Simulation summary

compound & space group & theory & platinum 5d occupation number per atom & centroid of the occupied Pt 5d PDOS (E_F = 0) [eV] & aluminum 3p occupation number per atom & centroid of the occupied Al 3p PDOS (E_F = 0) [eV] \\
\hline
rhombohedral Al₁₂Pt₆Ca & R3̄m, No. 166 & r2SCAN & 9.0 & -4.64 & 2.2 & -4.16 \\